{"formula": "MgZn2As2", "sg": "Ibca", "xc": "r²SCAN", "lattice thermal conductivity in its best direction at 300 K by the Boltzmann equation in r2SCAN [W/(m K)]": 1.70, "mean lattice thermal conductivity with one isotope of each element at 300 K by the Boltzmann equation in r2SCAN [W/(m K)]": 1.59, "share of the heat-carrying phonons' scattering that is by four-phonon collisions at 300 K by the Boltzmann equation in r2SCAN [%]": 11.0, "free path beyond which half of the heat is carried at 300 K by the Boltzmann equation in r2SCAN [nm]": 44.8, "lattice thermal conductivity along a at 300 K by the Boltzmann equation in r2SCAN [W/(m K)]": 1.70, "lattice thermal conductivity along b at 300 K by the Boltzmann equation in r2SCAN [W/(m K)]": 1.55}
{"formula": "YAlO3", "sg": "Pnma", "xc": "r²SCAN", "lattice thermal conductivity in its best direction at 300 K by the Boltzmann equation in r2SCAN [W/(m K)]": 12.29, "ratio of the lattice thermal conductivity to the linear expansion at 300 K in r2SCAN [MW/m]": 1.63}